Within r²SCAN+U, monoclinic La1 Ni3 O6 (C2/m, No. 12) is found to have a bulk modulus B of 128 GPa.
Within r2SCAN meta-GGA, rhombohedral C1 Sb1 Sc2 (R-3m, No. 166) is found to have a bulk modulus B of 105 GPa.
tetragonal Al2 Te5 (I4/m, No. 87) was studied in r²SCAN+rVV10, where its bulk modulus B equals 23 GPa.
Within r2SCAN meta-GGA, cubic B6 Mg4 O12 Te1 (I-43m, No. 217) is found to have a bulk modulus B of 173 GPa.
Within r²SCAN+U, Tl4Ni3PdO14 (R-3m) is found to have a bulk modulus B of 202 GPa.
orthorhombic Tc2 Y1 (Pnma, No. 62) was studied in r2SCAN meta-GGA, where its bulk modulus B equals 156 GPa.
NaPd3Hg5 (Aem2) was studied in r2SCAN meta-GGA, where its bulk modulus B equals 47 GPa.
trigonal N4 Nb1 Ti4 (P3m1, No. 156) was studied in r2SCAN meta-GGA, where its bulk modulus B equals 268 GPa.